formula, symmetry, system, theory, remark, result
Ba5P4, Cmce, "Ge substituting for P (next to 1 P), 1 in 16", DFT (r2SCAN), -, total spin moment per cell 1 μB; maximum atom-resolved spin moment 0.189 μB
alpha-cristobalite silicon(IV) oxide, P41212, "Nb(Si) defect, 25% Nb", PBEsol+SOC, -, total spin moment per cell 0.999 μB; maximum atom-resolved spin moment 0.632 μB; largest absolute orbital contribution to an atom's magnetic moment 0.000 μB
tetragonal Ag2SbAlTe4, I-4, "Zn(Ag) defect (site 2 of 2), 1 in 10", r2SCAN+rVV10, doubtful: it relaxed to a cell whose proportions differ from the given one's by over 8%, total spin moment per cell 1 μB; maximum atom-resolved spin moment 0.335 μB
orthorhombic Fe2ZrO5, Cmcm, "neutral V(O) defect (next to 3 Fe and 1 Zr), 48-atom cell", DFT (r2SCAN), "doubtful: the moment doesn't fit the electron count, so bands are partly filled on this k-mesh", total spin moment per cell 1.753 μB; maximum atom-resolved spin moment 3.984 μB
montebrasite (LiHAlPO5), -, "neutral V(Al) defect (site 2 of 2), 36-atom cell", DFT (r2SCAN), -, total spin moment per cell 3 μB
monoclinic Ca5MnSe6, C2/m, "Br(Se) defect (site 2 of 2), 1 in 18", DFT (PBEsol), -, total spin moment per cell 14 μB; maximum atom-resolved spin moment 4.387 μB
delafossite copper(I) gallium oxide, -, "Hg(Ga) defect, 14.3% Hg", DSH, -, total spin moment per cell 1 μB
monoclinic CaHfSiO5, C2/c, "Lu(Ca) defect, 25% Lu", DFT (r2SCAN), "doubtful: the moment doesn't fit the electron count, so bands are partly filled on this k-mesh", total spin moment per cell 0.552 μB; maximum atom-resolved spin moment 0.050 μB
orthorhombic SnSi7Ge8, Pmm2, "neutral V(Si) defect (site 1 of 5), 32-atom cell", DFT (PBEsol), doubtful, total spin moment per cell 0.102 μB; maximum atom-resolved spin moment 0.009 μB
trigonal Ba3SSe2, P-3m1, "neutral V(Se) defect, 24-atom cell", TASK, -, total spin moment per cell 0.000 μB; maximum atom-resolved spin moment 0.000 μB
RhCoNi4Al6, Pmm2, "neutral Ni vacancy (site 4 of 4), 24-atom cell", hybrid DFT (HSE06), doubtful, total spin moment per cell 4.247 μB
monoclinic CaLa2RuO6, P21/c, "neutral Ca(Ru) defect, 40-atom cell", DFT (r2SCAN), -, total spin moment per cell 8 μB; maximum atom-resolved spin moment 1.698 μB
rhombohedral MnGa, R-3m, "Si(Ga) defect (site 1 of 3), 1 in 13", hybrid DFT (HSE06), doubtful, total spin moment per cell 43.21 μB
tetragonal Mg6LaCu2, P4/mmm, "Mn(Cu) defect, 25% Mn", DFT-LDA, -, total spin moment per cell 3.142 μB; maximum atom-resolved spin moment 3.297 μB
orthorhombic LaYSc2O6, Pmn21, "neutral V(La) defect, 40-atom cell", DFT (r2SCAN), -, total spin moment per cell 3 μB; maximum atom-resolved spin moment 0.665 μB
rhombohedral Fr2HCl, R-3m, "neutral V(Cl) defect, 28-atom cell", DFT (PBEsol), "doubtful: the moment doesn't fit the electron count, so bands are partly filled on this k-mesh", total spin moment per cell 0.750 μB; maximum atom-resolved spin moment 0.013 μB
tetragonal AgIn5S4Se4, P-42m, "N(Se) defect, 1 in 8", r2SCAN+D3(BJ)-ATM, -, total spin moment per cell 1 μB; maximum atom-resolved spin moment 0.711 μB
zincblende aluminium antimonide, -, "Na(Al) defect, 1 in 16", r2SCAN0, doubtful, total spin moment per cell 0.250 μB; maximum atom-resolved spin moment 0.031 μB
hexagonal Na2NbVS4, P-6m2, "Hf(V) defect, 1 in 4", TASK, -, total spin moment per cell 7 μB; maximum atom-resolved spin moment 2.262 μB
orthorhombic In4ClI3, Cmmm, "Pd(In) defect (next to 1 Cl and 5 I), 1 in 16", DFT (PBEsol), "doubtful: the moment doesn't fit the electron count, so bands are partly filled on this k-mesh", total spin moment per cell 0.555 μB; maximum atom-resolved spin moment 0.245 μB
orthorhombic ScZnCrO4, Imma, "S(O) defect (next to 2 Cr, 1 Sc and 1 Zn), 1 in 16", LDA+U, -, total spin moment per cell 0.000 μB; maximum atom-resolved spin moment 2.779 μB
ScIn2CrO6, R3, "Sn substituting for Cr, 1 in 4", DFT (PBEsol), "doubtful: the moment doesn't fit the electron count, so bands are partly filled on this k-mesh", total spin moment per cell 9.034 μB; maximum atom-resolved spin moment 2.506 μB
rhombohedral LiF2H, R-3m, "S(F) defect, 1 in 16", WC, -, total spin moment per cell 1 μB; maximum atom-resolved spin moment 0.461 μB
hexagonal lithium niobite (LiNbO2), P63/mmc, "Cd(Nb) defect, 1 in 8", vdW-DF2, doubtful, total spin moment per cell 0.216 μB; maximum atom-resolved spin moment 0.047 μB